Al(CH3)3Cl adsorbed on Mo(111)
functional: rev-vdW-DF2
remark: some starts fell apart, so it may be short-lived
shortest bond from adsorbate Al to surface Mo: 2.87 Å
shortest bond from adsorbate C to surface Mo: 2.15 Å
shortest bond from adsorbate H to surface Mo: 2.17 Å
shortest bond from adsorbate Cl to surface Mo: 2.46 Å
longest Al-C bond length within the adsorbate: 2.35 Å
Al-Cl bond length within the adsorbate: 2.60 Å